Simulation summary

Compound  Case  Functional  Remark  Result
polar orthorhombic (Pca21) ZrO2 with Gd on 6.25% of the cation sites and compensating vacancies on 1.56% of the O sites  (001) film at -3% biaxial strain, one quasi-random Zr30Gd2O63 cell, uniform polarization reversal with the polar and spacer layers swapping roles  r2SCAN  the same calculation in r2SCAN+rVV10 missed its lab check; real films switch at far lower fields  ideal coercive field from the steepest point of the switching energy profile, forward 8.3 MV/cm; intrinsic coercive field from max. dE/dP along the path, backward switching 5.2 MV/cm
atomic I adsorbed on Si-terminated TaSi2(10-12) precovered with 6.5 I per nm²  1.53 nm² cell  optB88-vdW//rev-vdW-DF2  the same calculation in rev-vdW-DF2 missed its lab check on clean surfaces; the surface itself rearranges; the search may have missed a lower arrangement of the layer  adsorption energy difference from the bare surface (positive if weaker) 1.53 eV